{"formula": "monoclinic hafnium oxide", "sg": "P21/c, No. 14", "case": "complex formed by the H interstitial and a Mg atom occupying a Hf lattice site, lowest-energy configuration for each charge state", "xc": "DD-r2SCAN", "remark": "the pair may not be bound; not checked against measurements", "relaxation volume (charge -3, Fermi level at the valence band top) [Å³]": 9.3, "relaxation volume (charge -3, Fermi level at the conduction band bottom) [Å³]": 5.6, "slope of the formation energy with tensile biaxial strain in the (001) plane (charge -3, Fermi level at the valence band top) [meV/%]": -146, "slope of the formation energy with tensile strain under uniaxial stress along [100] (charge -3, Fermi level at the valence band top) [meV/%]": -206}
{"formula": "diamond cubic silicon", "case": "substitutional Se dopant, lowest-energy configuration for each charge state", "xc": "HSE", "relaxation volume (charge +1, Fermi level at the valence band top) [Å³]": 5.2, "relaxation volume (charge +1, Fermi level at the conduction band bottom) [Å³]": 2.3, "slope of the formation energy with tensile biaxial strain in the (001) plane (charge +1, Fermi level at the valence band top) [meV/%]": -40, "slope of the formation energy with tensile strain under uniaxial stress along [110] (charge +1, Fermi level at the valence band top) [meV/%]": -19}
{"formula": "4H-silicon carbide", "case": "complex formed by a P atom occupying a Si lattice site and an O atom occupying a C lattice site, lowest-energy configuration for each charge state", "xc": "r²SCAN", "remark": "not checked against measurements", "relaxation volume (charge +1, Fermi level at the valence band top) [Å³]": 0.9, "relaxation volume (charge +1, Fermi level at the conduction band bottom) [Å³]": 1.2, "slope of the formation energy with tensile biaxial strain in the (001) plane (charge +1, Fermi level at the valence band top) [meV/%]": -120, "slope of the formation energy with tensile strain under uniaxial stress along [100] (charge +1, Fermi level at the valence band top, minimum over orientations) [meV/%]": -104, "slope of the formation energy with tensile strain under uniaxial stress along [100] (charge +1, Fermi level at the valence band top, maximum over orientations) [meV/%]": 63}
{"formula": "alpha-Al2O3", "sg": "R-3c", "case": "Be on Al's site next to a vacancy of Al, in the lowest form on its migration path", "xc": "r²SCAN", "remark": "the pair may not be bound; a rival form or path lies close; an unsure charge correction; not checked against measurements", "relaxation volume (charge -4, Fermi level at the valence band top) [Å³]": 6.8, "relaxation volume (charge -4, Fermi level at the conduction band bottom) [Å³]": -25.0}